First-principles data

## surface reaction CH₃CH₂CH₂C_ads → CH₃CH₂CHC_ads + H_ads on NiSi(111), Ni/Si termination
rev-vdW-DF2 results
remark: not checked against measurements
reaction energy (each species adsorbed separately): -0.32 eV

## AlH(CH₃)₂* + TiBr₄* -> AlH(CH₃)₂Br* + TiBr₃* on γ-TiAl(110) with Al termination
RPBE//rev-vdW-DF2 results
remark: this method puts whole depositions too far uphill; a bond is so stretched that an adsorbate may be little more than its pieces; may include the slab's own magnetism
reaction energy (each species adsorbed separately): 0.15 eV

## H-transfer step from adsorbed CH₂CC to the Ru(101̄5) surface, CH₂CC* → CHCC* + H*
rev-vdW-DF2 results
remark: not checked against measurements
reaction energy (each species adsorbed separately): 0.16 eV

## reaction Sc(cyclo[C(CH2)CHCHCHCH])* → Sc* + cyclo[C(CH2)CHCHCHCH]* on Al/Sc-terminated Al3Sc(111) precovered with 12.1 N per nm², cell cross-section 1.16 nm^2
RPBE//rev-vdW-DF2 results
remark: this method puts whole depositions too far uphill; the surface itself rearranges; the layer rearranges into a lower form than its reference; the layer rearranges into a higher form than its reference, and a lower one may exist; the layer has a lower arrangement that the search missed; may include a further rebuilding of the surface
reaction energy (each species adsorbed separately): 0.10 eV

## fluorinated α-Al2O3(1-102), with 8.2 terminal F and 8.2 bridging F per nm², etch step *AlF3 + HCl(g) → *AlF3-Cl + H (on 1 O) (HCl splitting its H-Cl bond), supercell cross-section 1.22 nm²
RPBE//r²SCAN+rVV10 results
remark: not checked against measurements; a surface atom is also pulled from its site; other bonds change too; the product isn't quite the equation's; the surface is metastable, as it has a lower form
reaction energy (from the separated reactants to the product): -0.73 eV

## (2×1) Si(100) with one hydrogen atom chemisorbed on each atom of the surface dimers, etch step (*Si)2(*SiH)CH + F2(g) → (*Si)2CHF + *SiHF (F2 breaking the C-Si dimer bond; C in place of the reacting Si atom), supercell cross-section 1.18 nm²
RPBE//r²SCAN+rVV10 results
remark: not checked against measurements
reaction energy (from the separated reactants to the product, at the best site found): -5.65 eV

## Mo(110) bearing 5.4 terrace Cl per nm², etch step *MoOCl3 + *Cl → MoOCl4(g) (the Mo is an adatom, and takes Cl from the terrace), 1.12 nm^2 surface supercell
rev-vdW-DF2//r²SCAN+rVV10 results
remark: not checked against measurements
reaction energy (to the separated products): 5.63 eV
reaction energy (to the adsorbed product in its lowest form found): 0.26 eV
desorption energy of the gaseous product (from its lowest adsorbed form found): 5.36 eV

## reaction Ir(cyclo[CCH2CH2CHCHCH2CH2CH])(Cp)* → Ir(Cp)* + cyclo[CCH2CH2CHCHCH2CH2CH]* on Ir(111)
rev-vdW-DF2 results
remark: this method puts whole depositions too far uphill
reaction energy (each species adsorbed separately): 0.15 eV